First-principles data

Compound  Symmetry  Case  Method  Remark  Result
Cs₃InO₃  #12  -  an optimally tuned hybrid (PBE-based)  -  tuned share of exact exchange at short range 22.0 %; spread of the Wannier function that it's tuned on 1.72 Å²
B₄Ce₂Ir₃Ru₃(011) surface  #10  -  DFT (r2SCAN)  -  surface energy 2.34 J/m2
PbS₃  #11  -  r²SCAN+rVV10  -  elongation of the equilibrium shape 1.76; flatness of the equilibrium shape 1.34; share of the equilibrium shape on its main form of face 36 %; mean surface energy of the equilibrium shape 0.26 J/m²; formation energy of a 5 nm particle -0.192 eV per atom; sphericity of the equilibrium shape 0.85
Fe₁₆Hf₆Si₇  #225  -  DFT (r2SCAN)  -  calculated band gap 0.00 eV
lithium metathiogermanate  #36  -  DFT (r2SCAN)  -  shear modulus 14 GPa; Young's modulus 36 GPa
AsCuGeTe(0001) surface  #160  -  RPBE  -  adsorption energy of N by RPBE 1.53 eV
ZrSnO4  Cmmm  temperature: 300, carriers: electrons, doping: 19  AMSET in r²SCAN with spin-orbit coupling  -  mobility of electrons at 300 K by AMSET 146 cm²/(V s); Seebeck coefficient with 10¹⁹ electrons per cm³ at 300 K by AMSET -144 μV/K; peak power factor with electrons at 300 K by AMSET 4.1 μW/(cm K²)
Sn3Se4  R-3m  (0001) surface  the study of adsorption in HSE06 (starting from r²SCAN's structures)  -  adsorption energy of CO by HSE06 0.00 eV
Al₂Cu₃La  #65  -  DFT (r2SCAN)  -  formation energy -0.40 eV/atom
FePaSb₂  #129  -  r²SCAN+rVV10  the magnetic order is undecided  net magnetic moment 0.00 μB/atom
Ni₂TbTh  #38  -  DFT (r2SCAN)  -  volume 20.6 Å³/atom
ZrNiSi2  Cmcm  -  r²SCAN, quasi-harmonic to first order  -  mean linear thermal expansion at 300 K by r2SCAN 8.4 10⁻⁶/K; mean linear thermal expansion from 300 to 1000 K by r2SCAN 9.3 10⁻⁶/K; mean Grüneisen parameter at 300 K by r2SCAN 1.68; thermal pressure coefficient at 300 K by r2SCAN 4.15 MPa/K
PtSr₂Te  #225  -  hybrid DFT (HSE06)  -  calculated least direct gap 1.30 eV; calculated band gap with spin-orbit coupling 1.11 eV
Ag₂HgSSe₃Si  #8  copper interstitial defect  r²SCAN+rVV10, against HSE06's band edges  -  defect's donor level, below the conduction-band bottom 0.12 eV; defect's acceptor level, above the valence-band top 1.10 eV; defect's deepest level, from the nearer band edge 0.12 eV
Zr3N4  Pnma  (201) surface  r²SCAN+D4  may be polar  surface energy 2.08 J/m2
CsDyS2  P63/mmc  (0001) surface  HSE06, as a correction to r²SCAN+rVV10  4f levels left out  ionisation energy by HSE06 2.36 eV; electron affinity by HSE06 at the most stable face -0.71 eV